Calculated properties

BEEF-vdW run on Ti-Co compound Ti₄Co (I4/m, tetragonal), (1 0 0) slab, 10.5-Å-thick slab finished: density of states within about 0.2 eV of the Fermi energy = 1.280 states/eV per atom
vdW-DF2 run on CsMnInCl₆ (cesium manganese indium chloride) (P312, trigonal), (112̄0) slab, 6.5-Å-thick slab finished: magnetization M = 0.56 μB per atom
DFT (PBEsol) run on ordered Mg₀.₅Hg₀.₅SnSe₂ (P2/m, monoclinic) finished: density of states within about 0.4 eV of the Fermi energy = 0.223 states/eV per atom
PET-OMat-S+D3(BJ) (machine-learned potential) run on Rb2SnBr2Cl4 (I4/mmm) finished: ω_max(Γ) of the simulation cell = 285.6 cm⁻¹, ΔH_mix relative to Rb₂SnBr₆ (Fm3̄m) and Rb₂SnCl₆ (Fm3̄m) = 3.299 meV per atom
rSCAN run on Cs2TeCl4Br2 (I4/mmm), (101) surface, 12.2 Å film (remark: doubtful: it includes the strain energy of another functional's geometry) finished: surface energy per unit area = 0.07 J/m2
DFT (PBEsol) run on La4 S1 Sb1 Te2 (P2/m, monoclinic) finished: theoretical E_gap = 0.00 eV
vdW-DF-cx run on keithconnite (Pd₂₀Te₇), Mn_Pd (site 3 of 4), substitution level 1/20 finished: density of states within about 0.4 eV of the Fermi energy = 0.465 states/eV per atom, spin polarization near the Fermi level = -4.23 %, cell spin magnetic moment = 4.411 μB, largest local spin magnetic moment μ_spin = 4.025 μB
hybrid DFT (HSE06) run on HfS (I41md) finished: theoretical lowest direct band-gap energy E_dir = 0.449 eV
PET-OMat-S (machine-learned potential) run on Ag-Cu-Ni-Sn compound AgCuNiSn (R3̄m, rhombohedral), (101̄0) slab, 6.3-Å-thick slab finished: surface energy per unit area = 1.03 J/m2
DFT (r2SCAN) run on Ta6MoW4Co (Imm2) finished: average distance from W to its 8 nearest neighbors = 2.772 angstrom
hybrid DFT (HSE06) run on ordered Mg₀.₆₂₅Zn₀.₃₇₅ (P6₃/mcm, hexagonal), Sn_Zn, substitution level 1/12 finished: density of states within about 0.4 eV of the Fermi energy = 0.326 states/eV per atom
DFT (r2SCAN) run on HfTa₂Te₆ (hafnium tantalum telluride) (C2/m, monoclinic), 2D sheet, 1-layer (remark: doubtful: it includes the strain energy of another functional's geometry) finished: formation energy from the elements = -0.55 eV per atom
DFT (PBEsol) run on Ni-Zn compound NiZn₁₃ (C2/m, monoclinic), (1 0 0) slab, 10.4-Å-thick slab finished: surface energy per unit area = 1.05 J/m2
hybrid DFT (HSE06) run on Sb5 Se8 (F4̄3m, cubic), Te_Se (3-fold site), substitution level 1/32 (remark: doubtful: the cells may differ in a second way, such as a distortion that only some of them made, so their differences needn't come from the stated change) finished: density of states within about 0.4 eV of the Fermi energy = 0.157 states/eV per atom
HSEsol run on Pd-Ni-Cu compound PdNi₄Cu₄ (I4/mmm, tetragonal), (0 0 1) slab, 3.5-Å-thick slab finished: magnetization M = 0.46 μB per atom
hybrid DFT (HSE06) run on Br1 Cs1 Hg1 I2 (P2₁/m, monoclinic) finished: theoretical E_gap = 3.27 eV
DFT (PBEsol) run on Ru5Co2 (R-3m), (11-20) surface, 4.0 Å film finished: average nearest-neighbor distance = 2.413 angstrom, geometric slab thickness excluding atomic radii = 2.451 angstrom, shortest interatomic distance = 2.186 angstrom
hybrid DFT (HSE06) run on B4 Cu1 Li6 O10 (P1, triclinic), V_Li⁰ (site 6 of 6), 42-atom simulation cell, with respect to the elemental phases finished: E_f = 3.47 eV
hybrid DFT (HSE06) run on Ti-Ta-W compound TiTaW₂ (P3̄m1, trigonal), V_W⁰ (next to 4 Ta, 3 Ti and 1 W), 36-atom simulation cell, with respect to the elemental phases (remark: doubtful: it includes the strain energy of another functional's geometry) finished: E_f = 2.99 eV
DFT (r2SCAN) run on Cu₃Si (copper silicide) (P6₃/mmc, hexagonal) finished: atomic volume = 11.7 Å^3/atom
hybrid DFT (HSE06) run on V₃SnO₈ (vanadium tin oxide) (P2, monoclinic), Vac_O⁰ (site 3 of 4), 24-atom simulation cell, with respect to the elemental phases (remark: doubtful: it includes the strain energy of another functional's geometry) finished: E_f = 3.28 eV
DFT (PBEsol) run on ZrTi₃N (zirconium titanium nitride) (Pm3̄m, cubic), Zr_Ti⁰, 40-atom simulation cell, with respect to the elemental phases finished: E_f = 0.24 eV
AM05 run on La-Ni-Cu compound LaNiCu₂ (P1̄, triclinic), (0 0 1) slab, 6.0-Å-thick slab finished: density of states within about 0.2 eV of the Fermi energy = 0.876 states/eV per atom
DFT-LDA run on P2 S5 (C2/c, monoclinic), Si_P, substitution level 1/8 finished: cell spin magnetic moment = 0.995 μB, largest local spin magnetic moment μ_spin = 0.533 μB
DFT (PBEsol) run on BaMn₃As₃ (barium manganese arsenide) (P6₃/m, hexagonal), (101̄0) slab, 15.0-Å-thick slab (remark: doubtful: the cells may be in different spin or electronic states, so their differences needn't come from the stated change) finished: magnetization M = 0.01 μB per atom
r2SCAN+D3(BJ) run on ordered Hf₀.₄Zr₀.₆Se₁.₄Te₀.₆ (Cm, monoclinic), 2D sheet, 1-layer finished: EA = 4.98 eV
PBEsol+DMFT run on Mn-Co-Zn compound Mn₂CoZn (F4̄3m, cubic), (1 1 0) slab, 4.0-Å-thick slab finished: theoretical E_gap = 0.00 eV
DFT (r2SCAN) run on Ge1 Hg1 S1 (112̄0) surface (P3m1, trigonal), 5.3-Å-thick slab finished: ionization potential (IP) = 5.56 eV
optPBE-vdW run on Fe2Co3Ni2 (R3m), (11-20) surface, 4.9 Å film finished: magnetization M = 1.73 μB per atom
BEEF-vdW run on CaPd₃Si₂ (calcium palladium silicide) (Imm2, orthorhombic), As_Si (site 2 of 2), substitution level 1/12 finished: density of states within about 0.4 eV of the Fermi energy = 0.375 states/eV per atom
DFT (PBEsol) run on double perovskite Sr₂AlTaO₆, Mn_Ta, substitution level 1/4 (remark: doubtful: the moment doesn't fit the electron count, so bands are partly filled on this k-mesh) finished: theoretical maximum bandgap in the neighbourhood of the Fermi energy = 1.681 eV, theoretical energy gap between occupied and unoccupied states = 0.000 eV
DFT (r2SCAN) run on Ba-Y-In compound BaY₄In₅ (P4/mmm, tetragonal), (1 1 0) slab, 8.0-Å-thick slab finished: work function φ = 3.54 eV